{"formula": "tetragonal MgSiAs2(100) covered by chalcopyrite MgGeP2(100), coincidence cell 2", "xc": "r2SCAN+rVV10", "remark": "not checked against measurements", "valence offset (film less substrate) [eV]": -0.22, "conduction offset (film less substrate) [eV]": 0.02}
{"formula": "Ta2Co on 4H-SiC(0001)", "xc": "r2SCAN", "interface energy [J/m²]": 2.07}
{"formula": "Au/InP junction, Au(001) on InP(001), with Ga_In at the interface", "case": "1.43×10¹⁴ atoms/cm²", "xc": "HSE06", "remark": "an idealized interface; the same calculation in r2SCAN failed its lab check on Si and Ge", "energy relative to the main interface site (in place of In, in the interior of InP) [eV]": 0.01, "energy relative to the main interface site (in place of In, in the third atomic layer of InP) [eV]": 0.00}
{"formula": "tetragonal AgIn5Se8(001) covered by tetragonal BaZrN2(001)", "xc": "r2SCAN+rVV10 with HSE06 band edges", "valence offset (film less substrate) [eV]": 1.27, "conduction offset (film less substrate) [eV]": 2.07}
{"formula": "Al0.875Ga0.125As0.5P0.5/In0.25Al0.4375Ga0.3125As interface, pseudomorphic on GaAs(001)", "xc": "HSE06+SOC", "electron barrier from the first layer into the second [eV]": 0.228, "hole barrier from the first layer into the second [eV]": -0.524, "calculated first layer's gap [eV]": 1.914, "calculated second layer's gap [eV]": 1.618}
{"formula": "Fm-3m Co2MnSi(110) on P-4m2 AlInP2(100) [zincblende (110)]", "xc": "r2SCAN+rVV10", "remark": "this method failed a lab check: work of separation", "work of separation [J/m²]": 2.61}
{"formula": "scheelite-type HfGeO4(001) grown on rhombohedral MgCO3(10-14)", "xc": "r2SCAN+rVV10", "work of separation [J/m²]": 0.37, "shortest distance across [Å]": 2.15, "interface dipole [eV]": 0.12}
{"formula": "Sn0.125Si0.875/Si interface, pseudomorphic on Si(001)", "xc": "HSE06+SOC", "electron barrier from the first layer into the second [eV]": 0.033, "hole barrier from the first layer into the second [eV]": 0.490, "calculated first layer's gap [eV]": 0.600, "calculated second layer's gap [eV]": 1.123}
{"formula": "rutile RuO2(110) grown on rock-salt TbTe(100)", "xc": "r2SCAN+rVV10", "work of separation [J/m²]": 3.60, "shortest distance across [Å]": 2.19, "contact potential [eV]": 2.18}
{"formula": "Pnnm Ti2Se(010) on P21/c Ag2SiS3(10-1)", "xc": "r2SCAN+rVV10", "shortest distance across [Å]": 2.31, "interface dipole [eV]": -0.96}
{"formula": "GaAs/In0.125Al0.1875Ga0.6875As interface, pseudomorphic on GaAs(001)", "xc": "HSE06+SOC", "electron barrier from the first layer into the second [eV]": 0.032, "hole barrier from the first layer into the second [eV]": 0.047, "calculated first layer's gap [eV]": 1.304, "calculated second layer's gap [eV]": 1.384}
{"formula": "orthorhombic Y3Ge4(001) grown on orthorhombic Pd7Se4(100)", "xc": "r2SCAN+rVV10", "work of separation [J/m²]": 3.03, "shortest distance across [Å]": 2.43, "contact potential [eV]": -1.96}
{"formula": "CuAu(101) on La2O3(0001) (A-type sesquioxide structure)", "xc": "r2SCAN+rVV10 with HSE06 band edges", "electron barrier [eV]": 2.68}
{"formula": "Al0.4375Ga0.5625As0.375P0.625/Zn0.9375Mg0.0625S0.125Se0.875 interface, pseudomorphic on Al0.75Ga0.25As(110)", "xc": "HSE06+SOC", "remark": "this method failed a lab check: barrier for electrons", "electron barrier from the first layer into the second [eV]": -0.229}
{"formula": "crystalline Ti3ScN4 electrode on a-HfO2", "xc": "r2SCAN", "remark": "a learned potential made the glass; this method failed its lab check", "effective work function [eV]": 3.732}
{"formula": "hexagonal WN(10-10) grown on tetragonal LaOF(001)", "xc": "r2SCAN+rVV10", "remark": "this method failed a lab check: work of separation", "work of separation [J/m²]": 1.00}